Computed values

PBEsol run on bare (0001) surface of β-Si₃N₄, band of the N-C stretch of CH2 bonded to C and N (mixed with the C-C stretch of CH3 bonded to C; the 3rd highest in wavenumber of 4 such; 2 modes per cell) at the reacting site after the step Hf(NEtMe)4 → Hf(NEtMe)3* + NEtMe*, cell covering 1.5 square nanometres (remark: not checked against measurements; the product may have lower forms; rough, from few k-points) finished: IR intensity per cell summed over both in-plane directions = 53 km/mol